Simulation summary

HSE06 on r2SCAN geometries gives an In atom (neighbours O at 2.08, 2.13, 2.25 and 2.35 Å; nearest metal Zn at 3.19 Å; 2.1 Å from the defect) with the most spin in its sphere at an O vacancy (charge +1; the missing O was bonded to 3 In; nearest metals In at 2.1 Å, In at 2.2 Å, In at 2.6 Å, In at 3.3 Å and Zn at 3.5 Å) in amorphous InGaZnO_x (In/Ga/Zn molar ratio 2/1/2) (remark: not checked against measurements; a learned potential made the glass; this method's Ga and In couplings were 30 to 70% too small in two measured radicals; the isotropic part lacks core polarization; this form is never the stable one in HSE06) a ¹¹⁵In hyperfine tensor average (A_xx + A_yy + A_zz)/3 of 3271 MHz, a ¹¹⁵In hyperfine coupling tensor principal component (smallest in magnitude) of 3182 MHz, an intermediate-magnitude principal value of the ¹¹⁵In hyperfine tensor of 3183 MHz and a principal ¹¹⁵In hyperfine coupling constant of greatest magnitude of 3447 MHz.
r2SCAN gives an In atom (neighbours O at 2.06, 2.12, 2.16, 2.18 and 2.29 Å; nearest metal In at 3.07 Å; 2.04 Å from the defect) with the most spin in its sphere at an O vacancy (charge +1; the missing O was bonded to 3 In and 1 Zn; nearest metals In at 2.0 Å, Zn at 2.1 Å, In at 2.3 Å, In at 2.3 Å and In at 3.7 Å) in amorphous InGaZnO_x (In/Ga/Zn molar ratio 2/1/1) (remark: not checked against measurements; a learned potential made the glass; it may ionize in a larger cell; this method's Ga and In couplings were 30 to 70% too small in two measured radicals; the isotropic part lacks core polarization; this form is never the stable one in HSE06) a ¹¹⁵In hyperfine tensor average (A_xx + A_yy + A_zz)/3 of 1296 MHz, a ¹¹⁵In hyperfine coupling tensor principal component (smallest in magnitude) of 1259 MHz, an intermediate-magnitude principal value of the ¹¹⁵In hyperfine tensor of 1262 MHz and a principal ¹¹⁵In hyperfine coupling constant of greatest magnitude of 1367 MHz.
r2SCAN gives an In atom (neighbours O at 2.06, 2.10, 2.13, 2.16 and 2.33 Å; nearest metal Zn at 2.98 Å; 4.39 Å from the defect) at an O vacancy holding one H (charge 0; as H on metal; the missing O was bonded to 1 In, 1 Ga and 1 Zn; nearest metals Ga at 1.7 Å, Zn at 1.9 Å, Zn at 2.9 Å, In at 3.1 Å and In at 3.6 Å) in reduced-density amorphous InGaZnO4 (ρ = 5.24 g cm⁻³) (remark: not checked against measurements; a learned potential made the glass; it may ionize in a larger cell; this method's Ga and In couplings were 30 to 70% too small in two measured radicals; the isotropic part lacks core polarization) a ¹¹⁵In hyperfine tensor average (A_xx + A_yy + A_zz)/3 of 359 MHz, a ¹¹⁵In hyperfine coupling tensor principal component (smallest in magnitude) of 355 MHz, an intermediate-magnitude principal value of the ¹¹⁵In hyperfine tensor of 356 MHz and a principal ¹¹⁵In hyperfine coupling constant of greatest magnitude of 367 MHz.
HSE06 on r2SCAN geometries gives an In atom (neighbours O at 2.11, 2.12, 2.14, 2.17 and 2.27 Å; nearest metal Ga at 3.04 Å; 2.3 Å from the defect) at an O vacancy (charge +1; the missing O was bonded to 1 In, 2 Ga and 1 Zn; nearest metals Ga at 1.8 Å, Ga at 2.3 Å, In at 2.3 Å, Zn at 2.8 Å and Ga at 3.4 Å) in amorphous InGaZnO_x (In/Ga/Zn molar ratio 2/3/1) (remark: not checked against measurements; a learned potential made the glass; this method's Ga and In couplings were 30 to 70% too small in two measured radicals; the isotropic part lacks core polarization; this form is never the stable one in HSE06) a ¹¹⁵In hyperfine tensor average (A_xx + A_yy + A_zz)/3 of 714 MHz, a ¹¹⁵In hyperfine coupling tensor principal component (smallest in magnitude) of 675 MHz, an intermediate-magnitude principal value of the ¹¹⁵In hyperfine tensor of 677 MHz and a principal ¹¹⁵In hyperfine coupling constant of greatest magnitude of 791 MHz.
LAK on r2SCAN geometries predicts that an In atom (neighbours O at 2.04, 2.09, 2.17, 2.17 and 2.25 Å; nearest metal Ga at 3.14 Å; 4.07 Å from the defect) at interstitial H (charge 0; as H on metal; nearest metals Ga at 2.0 Å, Ga at 2.7 Å, Ga at 2.8 Å, Ga at 3.0 Å and Ga at 3.1 Å) in amorphous oxide of In and Ga in the atomic ratio 1:2 (remark: a learned potential made the glass; the isotropic part lacks core polarization; this form is never the stable one in HSE06) has a ¹¹⁵In hyperfine tensor average (A_xx + A_yy + A_zz)/3 of 44.0 MHz, a ¹¹⁵In hyperfine coupling tensor principal component (smallest in magnitude) of 41.9 MHz, an intermediate-magnitude principal value of the ¹¹⁵In hyperfine tensor of 42.1 MHz and a principal ¹¹⁵In hyperfine coupling constant of greatest magnitude of 47.9 MHz.
LAK on r2SCAN geometries predicts that an In atom (neighbours O at 2.08, 2.08, 2.09, 2.17 and 2.19 Å; nearest metal Ga at 3.23 Å; 5.86 Å from the defect) at an O vacancy holding one H (charge 0; as H on metal; the missing O was bonded to 1 In and 2 Ga; nearest metals Ga at 1.8 Å, In at 2.1 Å, Ga at 2.7 Å, Ga at 3.5 Å and Ga at 3.6 Å) in amorphous In-Ga oxide (In:Ga = 1:5) (remark: not checked against measurements; a learned potential made the glass; it may ionize in a larger cell; the isotropic part lacks core polarization; this form is never the stable one in HSE06) has a ¹¹⁵In hyperfine tensor average (A_xx + A_yy + A_zz)/3 of 169 MHz, a ¹¹⁵In hyperfine coupling tensor principal component (smallest in magnitude) of 168 MHz, an intermediate-magnitude principal value of the ¹¹⁵In hyperfine tensor of 168 MHz and a principal ¹¹⁵In hyperfine coupling constant of greatest magnitude of 172 MHz.
r2SCAN predicts that an In atom (neighbours O at 2.09, 2.13, 2.19, 2.20, 2.23 and 2.29 Å; nearest metal Zn at 2.99 Å; 5.05 Å from the defect) at an O vacancy (charge +1; the missing O was bonded to 1 Ga and 2 Zn; nearest metals Ga at 1.9 Å, Zn at 2.1 Å, Zn at 2.5 Å, Zn at 3.2 Å and Ga at 3.3 Å) in amorphous InGaZnO_x (In/Ga/Zn molar ratio 1/1/2) (remark: not checked against measurements; a learned potential made the glass; this method's Ga and In couplings were 30 to 70% too small in two measured radicals; the isotropic part lacks core polarization; this form is never the stable one in HSE06) has a ¹¹⁵In hyperfine tensor average (A_xx + A_yy + A_zz)/3 of 78.1 MHz, a ¹¹⁵In hyperfine coupling tensor principal component (smallest in magnitude) of 74.9 MHz, an intermediate-magnitude principal value of the ¹¹⁵In hyperfine tensor of 75.4 MHz and a principal ¹¹⁵In hyperfine coupling constant of greatest magnitude of 84.2 MHz.
LAK on r2SCAN geometries predicts that an In atom (neighbours O at 2.20, 2.22, 2.26, 2.28, 2.29, 2.30 and 2.50 Å; nearest metal In at 3.10 Å; 4.39 Å from the defect) at an O vacancy (charge +1; the missing O was bonded to 3 In; nearest metals In at 2.0 Å, In at 2.1 Å, In at 2.3 Å, In at 3.3 Å and Ga at 3.6 Å) in amorphous InGaZnO_x (In/Ga/Zn molar ratio 3/1/1) (remark: not checked against measurements; a learned potential made the glass; it may ionize in a larger cell; the isotropic part lacks core polarization; this form is never the stable one in HSE06) has a ¹¹⁵In hyperfine tensor average (A_xx + A_yy + A_zz)/3 of 146 MHz, a ¹¹⁵In hyperfine coupling tensor principal component (smallest in magnitude) of 145 MHz, an intermediate-magnitude principal value of the ¹¹⁵In hyperfine tensor of 146 MHz and a principal ¹¹⁵In hyperfine coupling constant of greatest magnitude of 148 MHz.